Formula & Symmetry & System & Method & Remark & Result \\
\hline
Nb3Te5Se & Cm & - & HSE06+D3(BJ) & - & ΔE$_f$ -0.61 eV per atom \\
Au$_2$Si$_2$Tb(100) slab & I4/mmm, no. 139 & 6.4 Å film & GGA-PBEsol & - & average DOS within approximately ±0.2 eV of the Fermi level 1.918 states/eV per atom; spin polarisation in the vicinity of the Fermi level -74.05 %; highest spin moment of any atom 5.830 μB \\
Sc6In2N & Fm-3m & (111) surface, 20.6 Å film & LDA & doubtful: it includes the strain energy of another functional's geometry & E$_{surf}$ 1.45 J/m² \\
Au$_3$LaSr(010) slab & Cmcm, no. 63 & 14.3 Å film & GGA-PBEsol & doubtful & WF 2.72 eV \\
CoHfSi & Pnma, no. 62 & W on the Hf site (W$_{\mathrm{Hf}}$), 1 in 8 & r²SCAN & - & cell parameter a 6.299 Å; b lattice parameter 3.769 Å; lattice parameter c 7.042 Å; mean distance between the dopant and its 16 nearest neighbours 2.915 Å; relative change in volume per atom -2.004 % \\
C$_4$Si$_2$TiW & P3m1, no. 156 & - & r2SCAN+SOC & doubtful: it includes the strain energy of another functional's geometry & ΔE$_f$ -0.06 eV per atom \\
B$_2$La$_2$N$_3$Ni$_2$Y(100) slab & I4/mmm, no. 139 & 5.5 Å film & r2SCAN+rVV10 & - & E$_{surf}$ 1.98 J/m² \\
CuGeO$_3$ & C2/m, no. 12 & - & r2SCAN+D3(BJ) & not the ground state & electron effective mass m* 1.74 m_e \\
Nb2WReSe8 & Pmm2 & Te-for-Se substitution (site 3 of 4), 1 in 16 & MS-B86bl & - & spin polarisation in the vicinity of the Fermi level 2.09 % \\
K2NaZnF6 & I4/m & - & SG4 & - & average DOS within approximately ±0.4 eV of the Fermi level 0.620 states/eV per atom \\
TiNb2Ru3 & P-3m1 & (10-10) surface, 15.2 Å film & GGA-PBEsol & doubtful: the cells may differ in a second way, such as a distortion that only some of them made, so their differences needn't come from the stated change & average DOS within approximately ±0.2 eV of the Fermi level 0.765 states/eV per atom \\
Pb$_7$SSe$_2$Te$_4$ & P1, no. 1 & neutral vacant Pb site (Va$_{\mathrm{Pb}}$) (site 1 of 7), 28-atom cell & HSE06 & - & calculated largest eigenvalue gap in the neighborhood of the Fermi level 0.842 eV; calculated E$_{LUMO}$ − E$_{HOMO}$ 0.000 eV \\